At the PET-OMAD-S (machine-learned potential) level, LaPtIrP2 (I-4m2) (remark: doubtful: it relaxed to a cell whose proportions differ from the given one's by over 8%) shows an E_f of -0.92 eV atom⁻¹.
According to GGA-PBEsol, monoclinic HgMg₂SeTe₃Zn (No. 6) (remark: doubtful) has an average high-frequency dielectric constant of 8.249 and a static refractive index n(0) averaged over directions of 2.872.
According to MACE-MPA-0 (machine-learned potential), monoclinic Si₂Ta₂VZr (No. 8) has a bulk modulus B0 of 183 GPa.
At the r2SCAN meta-GGA level, orthorhombic AgCuLa₄Mg₆ (No. 42) (remark: without LO-TO splitting) shows a highest optical phonon frequency at Γ of 260 cm-1.
According to r2SCAN meta-GGA, monoclinic HgPb₂Se₄Sn (No. 10) has an average of the 6 shortest interatomic distances from the Hg site of 2.950 Å.
According to GGA-PBEsol, orthorhombic AuV (No. 51) has a ρ_calc of 13.91 g/cm3, a mean nearest-neighbor separation of 2.699 Å, a lattice parameter a of 4.436 Å, a lattice constant b of 2.704 Å, a c-axis length of 4.934 Å and an average of the 12 shortest interatomic distances from the Au site of 2.763 Å.
At the rMS-RPBEl level, tetragonal Al₄Rh₃Ru (No. 123) shows a N(E) within ~0.2 eV of EF of 0.215 states/eV per atom.
According to MACE-MPA-0 (machine-learned potential), monoclinic BiSbTe₃ (No. 11) has a volume of 37.0 Å^3/atom.
At the r²SCAN+rVV10 level, CrF4 (P21/c) shows a magnetic moment of 0.40 μB/atom.
At the GGA-PBEsol level, cubic Co₄FeMn₃ (No. 229) shows a lowest zone-center optical phonon frequency (negative if imaginary) of 180.0 cm-1.
At the MACE-MPA-0 (machine-learned potential) level, monoclinic Cd₄S₃SeTe₂Zn₂ (No. 5) shows a volume of 27.9 Å^3/atom.
According to r2SCAN meta-GGA, trigonal KP₂RbZn₂ (No. 164) has a lowest zone-center optical phonon frequency (negative if imaginary) of 58.02 cm-1.